Calculated properties

the gas-phase silylation TaBr5 + Si2Cl6 → Ta(SiCl3)Br4 + SiBrCl3 was studied in PBE0-D3(BJ)//ωB97X-D3(BJ) (remark: not checked against measurements), where its activation enthalpy at 298 K relative to the separated reactants on the singlet surface equals 165.6 kJ mol⁻¹.
Within PW6B95-D3(BJ)//ωB97X-D3(BJ), the gas-phase ligand-exchange reaction VCl₄ + SiH₂I₂ → VCl₃I + SiH₂ClI (remark: not checked against measurements) is found to have a ΔH‡ (298 K, doublet path, vs. separated reactants) of 78.3 kJ mol⁻¹.
the gas-phase protolysis Nb((CH3)3CN)(N(CH3)2)3 + N2H4 → Nb((CH3)3CN)(N(CH3)2)2(NH2NH) + HN(CH3)2 was studied in r2SCAN-D4//ωB97X-D3(BJ) (remark: the same calculation in ωB97M-V missed its lab check on activation energies), where its activation enthalpy at 298 K relative to the separated reactants on the singlet surface equals 0.0 kJ mol⁻¹.
Within PBE0-D3(BJ)//ωB97X-D3(BJ), RuO₄ + HF → RuO₃(OH)F (addition, gas phase) (remark: not checked against measurements) is found to have an activation enthalpy at 298 K relative to the separated reactants on the singlet surface of 100.5 kJ mol⁻¹.
the gas-phase ligand exchange BCl2CH3 + Al(CH3)3 → BCl(CH3)2 + Al(CH3)2Cl was studied in PW6B95-D3(BJ)//ωB97X-D3(BJ) (remark: not checked against measurements), where its activation enthalpy at 298 K relative to the separated reactants on the singlet surface equals -11.7 kJ mol⁻¹.
Within ωB97M-V//ωB97X-D3(BJ), the gas-phase protolysis Pt(CH2CHCH2)2 + CH3C(O)OH → Pt(CH2CHCH2)(CH3C(O)O) + CH3CHCH2 (remark: this method missed its lab check on activation energies; part of the path wasn't followed, so the barrier may be higher) is found to have an activation enthalpy at 298 K relative to the separated reactants on the singlet surface of 54.5 kJ mol⁻¹.
the gas-phase reaction WOF₄ + (CH₃)₃CNH₂ → WO((CH₃)₃CNH)F₃ + HF was studied in ωB97M-V//ωB97X-D3(BJ) (remark: this method missed its lab check on activation energies; the saddle lies below the separated products), where its activation enthalpy at 298 K relative to the separated reactants on the singlet surface equals 21.4 kJ mol⁻¹.
the gas-phase reaction Si(CH3)3(NHSi(CH3)3) + Si(NH2)(OSiH3)3 → Si(CH3)3(NH2) + Si(CH3)3(NHSi(OSiH3)3) (second reactant: a molecular model of an amino group on oxide; surface modeled: silicon oxynitride) was studied in PW6B95-D3(BJ)//ωB97X-D3(BJ) (remark: not checked against measurements), where its activation enthalpy at 298 K relative to the separated reactants on the singlet surface equals 77.2 kJ mol⁻¹.
the gas-phase oxidative addition Ir(CH2CHCH2)(CO)2 + CH3OH → IrH(CH2CHCH2)(CH3O)(CO)2 was studied in PW6B95-D3(BJ)//ωB97X-D3(BJ) (remark: the same calculation in ωB97M-V missed its lab check on activation energies), where its activation enthalpy at 298 K relative to the separated reactants on the singlet surface equals 141.5 kJ mol⁻¹.
Within r2SCAN-D4//ωB97X-D3(BJ), the homogeneous gas-phase protolytic reaction between Al(CH₃)₂Cl and H₂O₂ producing Al(CH₃)(OOH)Cl and CH₄ (remark: the same calculation in ωB97M-V missed its lab check on activation energies) is found to have an activation enthalpy at 298 K relative to the separated reactants on the singlet surface of -24.9 kJ mol⁻¹.
Within ωB97M-V//ωB97X-D3(BJ), the homogeneous gas-phase abstraction Rh(η5-C5H4Et)(CO)2 + CH₃ → Rh(cyclo[C(CH₂CH₂)CHCHCHCH])(CO)₂ + CH₄ (remark: this method missed its lab check on activation energies) is found to have a ΔH‡ (298 K, doublet path, vs. separated reactants) of 53.7 kJ mol⁻¹.
the homogeneous gas-phase protolytic reaction between Sn(CH₃)Cl₃ and HCl producing SnCl₄ and CH₄ was studied in ωB97M-V//ωB97X-D3(BJ) (remark: this method missed its lab check on activation energies), where its activation enthalpy at 298 K relative to the separated reactants on the singlet surface equals 146.8 kJ mol⁻¹.
the gas-phase protolysis Sc(N(CH₃)₂)3 + N₂H₄ → Sc(N(CH₃)₂)2(NH₂NH) + HN(CH₃)₂ was studied in ωB97M-V//ωB97X-D3(BJ) (remark: this method missed its lab check on activation energies; the saddle lies below the separated products), where its activation enthalpy at 298 K relative to the separated reactants on the singlet surface equals -75.2 kJ mol⁻¹.
Within r2SCAN-D4//ωB97X-D3(BJ), the gas-phase oxidative addition Rh(Me-amd)(CO)2 + SiH2Cl2 → RhH(Me-amd)(SiHCl2)(CO)2 (Me-amd: N,N'-dimethylacetamidinate) (remark: the same calculation in ωB97M-V missed its lab check on activation energies) is found to have an activation enthalpy at 298 K relative to the separated reactants on the singlet surface of 27.9 kJ mol⁻¹.
the gas-phase abstraction RhH(CO)4 + F → Rh(CO)4 + HF was studied in CCSD(T)//ωB97X-D3(BJ) (remark: the same calculation in ωB97M-V missed its lab check on activation energies; its basis overbinds saddles with such heavy atoms, so the barrier is probably too low), where its ΔH‡ (298 K, doublet path, vs. separated reactants) equals -101.1 kJ mol⁻¹.
the gas-phase protolysis NbF4I + HI → NbF3I2 + HF was studied in r2SCAN-D4//ωB97X-D3(BJ) (remark: the same calculation in ωB97M-V missed its lab check on activation energies; the saddle lies below the separated products), where its activation enthalpy at 298 K relative to the separated reactants on the singlet surface equals 26.6 kJ mol⁻¹.
the gas-phase protolysis Cu(dmap)2 + CH3OH → Cu(CH3O)(dmap) + Hdmap (Hdmap: 1-dimethylamino-2-propanol, dmap: 1-dimethylamino-2-propoxide) was studied in ωB97M-V//ωB97X-D3(BJ) (remark: this method missed its lab check on activation energies; the saddle lies below the separated products), where its ΔH‡ (298 K, doublet path, vs. separated reactants) equals -7.8 kJ mol⁻¹.
the gas-phase ligand-exchange reaction ReCl₅ + SiH₂I₂ → ReCl₄I + SiH₂ClI was studied in ωB97M-V//ωB97X-D3(BJ) (ωB97X-V for some structures) (remark: not checked against measurements; strong spin-orbit coupling is left out), where its 298 K activation enthalpy for the triplet channel measured from the separated-reactant asymptote equals 49.9 kJ mol⁻¹.
the homogeneous gas-phase protolytic reaction between WF₆ and CH₃CH₂OH producing W(CH₃CH₂O)F₅ and HF was studied in PW6B95-D3(BJ)//ωB97X-D3(BJ) (remark: the same calculation in ωB97M-V missed its lab check on activation energies), where its activation enthalpy at 298 K relative to the separated reactants on the singlet surface equals 48.3 kJ mol⁻¹.
the gas-phase abstraction Mo((CH3)3CN)2Cl2 + H → Mo((CH3)3CN)2Cl + HCl was studied in PBE0-D3(BJ)//ωB97X-D3(BJ) (remark: the same calculation in ωB97M-V missed its lab check on activation energies; the saddle lies below the separated products), where its ΔH‡ (298 K, doublet path, vs. separated reactants) equals -17.0 kJ mol⁻¹.
Within CCSD(T)//ωB97X-D3(BJ), the gas-phase protolysis Ti(CH3)Cl3 + HCOOH → Ti(HCOO)Cl3 + CH4 (remark: the same calculation in ωB97M-V missed its lab check on activation energies; its basis overbinds saddles with such heavy atoms, so the barrier is probably too low) is found to have an activation enthalpy at 298 K relative to the separated reactants on the singlet surface of 25.2 kJ mol⁻¹.
the homogeneous gas-phase protolytic reaction between Ta(OH)I₄ and H₂O producing Ta(OH)₂I₃ and HI was studied in CCSD(T)//ωB97X-D3(BJ) (remark: the same calculation in ωB97M-V missed its lab check on activation energies; its basis overbinds saddles with such heavy atoms, so the barrier is probably too low), where its activation enthalpy at 298 K relative to the separated reactants on the singlet surface equals 5.3 kJ mol⁻¹.
Within r2SCAN-D4//ωB97X-D3(BJ), the gas-phase abstraction Rh(EtCp)(cod) + H → Rh(cyclo[C(CHCH3)CHCHCHCH])(cod) + H2 (cod: 1,5-cyclooctadiene) (remark: the same calculation in ωB97M-V missed its lab check on activation energies) is found to have a ΔH‡ (298 K, doublet path, vs. separated reactants) of -17.5 kJ mol⁻¹.
the homogeneous gas-phase protolytic reaction between SiH₂I₂ and (CH₃)₃CNH₂ producing SiHI₂NHC(CH₃)₃ and H₂ was studied in r2SCAN-D4//ωB97X-D3(BJ) (remark: the same calculation in ωB97M-V missed its lab check on activation energies), where its activation enthalpy at 298 K relative to the separated reactants on the singlet surface equals 118.3 kJ mol⁻¹.
the gas-phase abstraction Cu(dmap)_2 + CH₃ → Cu(CH₃N(CH₃)CHCH(CH₃)O)(dmap) + CH₄, dmap = 1-dimethylamino-2-propoxide (dmap: 1-dimethylamino-2-propoxide) was studied in PBE0-D3(BJ)//ωB97X-D3(BJ) (remark: the same calculation in ωB97M-V missed its lab check on activation energies), where its activation enthalpy at 298 K relative to the separated reactants on the singlet surface equals 138.7 kJ mol⁻¹.
Within PW6B95-D3(BJ)//ωB97X-D3(BJ), the homogeneous gas-phase protolytic reaction between SiCl₂I₂ and HI producing SiClI₃ and HCl (remark: the same calculation in ωB97M-V missed its lab check on activation energies) is found to have an activation enthalpy at 298 K relative to the separated reactants on the singlet surface of 159.3 kJ mol⁻¹.
Within CCSD(T)//ωB97X-D3(BJ), the homogeneous gas-phase protolytic reaction between GeCl₄ and H₂O₂ producing GeCl₃OOH and HCl (remark: the same calculation in ωB97M-V missed its lab check on activation energies; its basis overbinds saddles with such heavy atoms, so the barrier is probably too low) is found to have an activation enthalpy at 298 K relative to the separated reactants on the singlet surface of 100.1 kJ mol⁻¹.
Within ωB97M-V//ωB97X-D3(BJ), the homogeneous gas-phase protolytic reaction between Zr(OH)₂Cl₂ and H₂O producing Zr(OH)₃Cl and HCl (remark: this method missed its lab check on activation energies; the saddle lies below the separated products) is found to have an activation enthalpy at 298 K relative to the separated reactants on the singlet surface of 17.8 kJ mol⁻¹.
the gas-phase protolysis SiHCl(CH3)2 + H2 → SiH2ClCH3 + CH4 was studied in PW6B95-D3(BJ)//ωB97X-D3(BJ) (remark: the same calculation in ωB97M-V missed its lab check on activation energies), where its activation enthalpy at 298 K relative to the separated reactants on the singlet surface equals 273.7 kJ mol⁻¹.
Within r2SCAN-D4//ωB97X-D3(BJ), the gas-phase protolysis BBrI2 + HI → BI3 + HBr (remark: the same calculation in ωB97M-V missed its lab check on activation energies) is found to have an activation enthalpy at 298 K relative to the separated reactants on the singlet surface of 74.0 kJ mol⁻¹.
the homogeneous gas-phase protolytic reaction between W(CH₃O)Cl₄ and CH₃OH producing W(CH₃O)₂Cl₃ and HCl was studied in PBE0-D3(BJ)//ωB97X-D3(BJ) (remark: the same calculation in ωB97M-V missed its lab check on activation energies; the saddle lies below the separated products; strong spin-orbit coupling is left out), where its ΔH‡ (298 K, doublet path, vs. separated reactants) equals -23.0 kJ mol⁻¹.
Within r2SCAN-D4//ωB97X-D3(BJ), the gas-phase protolysis WH2Cp2 + HN(CH3)2 → WH(N(CH3)2)Cp2 + H2 (remark: the same calculation in ωB97M-V missed its lab check on activation energies) is found to have an activation enthalpy at 298 K relative to the separated reactants on the singlet surface of 250.7 kJ mol⁻¹.